Computed values

HSE06 hybrid DFT gives a (11-20) slab of Cd3Hg2S2Te3 (R3m) (6.6 Å slab) an ionisation energy of 5.77 eV. BLYP+D3 predicts that Al at the Zn position in ZnN6 (P1) (1 of 4 replaced) (remark: doubtful: it includes the strain energy of another functional's geometry) has a substitutional energy of -1.15 eV. HSE06 hybrid DFT gives Mg3TiRh4 (P4/mmm) an average DOS within approximately ±0.4 eV of the Fermi level of 0.313 states/eV per atom. DFT (PBEsol) gives SrGeF6 (R-3m) a ΘD (elastic) of 318.2 K. HSE06 hybrid DFT predicts that Zn at the Ga position (5-fold site) in Fr2Ga3 (Fmmm) (1 of 18 replaced) has a calculated electronic gap between occupied and empty levels of 0.000 eV. DFT (PBEsol) predicts that Co3Ni2 (R-3m) has a softest optical mode frequency at q = 0 (negative if unstable) of 97.41 cm⁻¹. HISS predicts that Zr at the Ti position in HfGa2-type TiAl2 (1 of 8 replaced) has an average DOS within approximately ±0.4 eV of the Fermi level of 0.302 states/eV per atom. DFT-LDA gives a neutral vacancy on the Y sublattice (8-fold site) in CaMg5Y4 (P4/mmm) (40-atom cell, chemical potentials of the pure elements) (remark: doubtful: it includes the strain energy of another functional's geometry) a formation energy E_f of 1.79 eV. vdW-DF-cx gives a neutral interstitial F atom in K3Ta2NbO9 (Cmmm) (30-atom supercell) a total magnetization of the cell of 1 Bohr magnetons and a largest atomic spin magnetic moment of 0.558 Bohr magnetons. HSE06 hybrid DFT predicts that Ti2Si (P6_3/mmc) (remark: doubtful: it includes the strain energy of another functional's geometry) has a formation energy of -0.69 eV per atom. MACE-MPA-0 (machine-learned potential) predicts that Zn at the Pt position (site 3 of 3) in Y2Pt3Pd3 (Pmmm) (1 of 12 replaced) has a substitutional energy of 0.30 eV. HISS predicts that a (101) slab of PdAgSn4 (P4/mmm) (15.1 Å slab) has a calculated band gap of 0.00 eV. RS-DDH gives Se at the Cl position in K2MnCl6 (Fm-3m) (1 of 24 replaced) (remark: doubtful) a calculated largest gap near EF of 1.104 eV and a calculated electronic gap between occupied and empty levels of 1.104 eV. r2SCAN meta-GGA predicts that Ba2PbSrO4 (Cmmm) has a GH of 41.91 GPa, a VRH Young's modulus of 107.9 GPa, a νH of 0.287, an aggregate compressional wave velocity VP of 4.552 km s⁻¹, a S-wave velocity of the polycrystalline material of 2.488 km s⁻¹ and a ΘD (elastic) of 307.3 K. HSE06 hybrid DFT predicts that a (100) slab of Y2ZrP3 (I4/mmm) (7.7 Å slab) has a work function φ of 3.60 eV. HSE06 hybrid DFT gives neutral antisite P on the As sublattice (site 1 of 4) in Ga7P3As4 (Imm2) (28-atom cell, chemical potentials of the pure elements) (remark: doubtful: it includes the strain energy of another functional's geometry) a formation energy E_f of -0.08 eV. r2SCAN meta-GGA gives LiCu2GaS4 (Fmm2) an average DOS within approximately ±0.4 eV of the Fermi level of 0.667 states/eV per atom. HSE12s gives LaRhGa5 (P4/mmm) an average DOS within approximately ±0.4 eV of the Fermi level of 0.268 states/eV per atom. DFT (PBEsol) gives a neutral Y-on-Ir antisite in Y3Ir2Ga9 (C2/m) (28-atom cell, from the pure elements) a formation energy E_f of 2.00 eV. DFT-LDA predicts that a (100) slab of Hg3STe2 (Imm2) (11.2 Å slab) has an ionisation energy of 5.13 eV. HSE06 hybrid DFT gives a (010) slab of CdSnO3 (P2_1/m) (6.5 Å slab) an electron affinity χ of 4.60 eV. PET-OMat-S (machine-learned potential) predicts that a (110) slab of ScHfIrCo (F-43m) (6.7 Å slab) has a surface formation energy of 1.67 J m-2. DFT (PBEsol) gives ZrNi2Sn (Fm-3m) an average DOS within approximately ±0.2 eV of the Fermi level of 0.574 states/eV per atom and an avg. Fermi velocity vF of 3.675 10⁵ m/s. HSE06 hybrid DFT predicts that a (001) slab of MgZrSb (I4/mmm) (7.4 Å slab) has an average DOS within approximately ±0.2 eV of the Fermi level of 0.453 states/eV per atom. r²SCAN-L predicts that Sr3Cd2P4 (C2/m) (remark: doubtful: it includes the strain energy of another functional's geometry) has a formation energy of -0.90 eV per atom. HSE06 hybrid DFT gives Ga at the Sn position in MgAg2SnSe4 (I-4) (1 of 4 replaced) a calculated largest gap near EF of 1.323 eV and a calculated electronic gap between occupied and empty levels of 0.000 eV. r2SCAN meta-GGA gives the (010) surface of Pd3CuGa2 (Ibam) (6.6 Å film) an average DOS within approximately ±0.2 eV of the Fermi level of 0.314 states/eV per atom. DFT (PBEsol) predicts that a (001) slab of Nb5C2 (C2/c) (13.6 Å slab) has an average DOS within approximately ±0.2 eV of the Fermi level of 0.612 states/eV per atom. HSE06 hybrid DFT predicts that Pt at the Ni position (site 1 of 3) in Ni3Bi2Se2 (C2/m) (1 of 12 replaced) has an average DOS within approximately ±0.4 eV of the Fermi level of 0.232 states/eV per atom. optB88-vdW predicts that a (100) slab of Nb3Ge2 (P4/mbm) (10.2 Å slab) (remark: doubtful: it includes the strain energy of another functional's geometry) has a surface formation energy of 2.08 J m-2. r²SCAN+SOC predicts that a (11-20) slab of KIrS2 (P-3m1) (3.7 Å slab) (remark: doubtful: it includes the strain energy of another functional's geometry) has a surface formation energy of 0.74 J m-2. r2SCAN meta-GGA gives NiVO4 (C2/m) a formation energy of -1.86 eV per atom.